Simulation summary

Calculations on BF3 adsorbed on hydroxylated anatase TiO2(001), with 4.7 terminal OH per nm² (coverage 0.78 per nm², intact) with r2SCAN+rVV10 (remark: the real surface's reconstruction is left out) yield a Bader net charge on the adsorbed molecule or its fragments of -0.06 e and an adsorption-induced vacuum level shift of 0.70 eV.
Calculations on WF6 adsorbed on hydroxylated monoclinic HfO2(-111), with 2.3 terminal OH, 2.3 bridging OH and 2.3 H2O per nm² (adsorbed as the whole molecule, 0.76 per square nanometre) with r2SCAN+rVV10 (remark: a bond of the surface opens) yield a Bader net charge on the adsorbed molecule or its fragments of -0.54 e and an adsorption-induced vacuum level shift of 0.59 eV.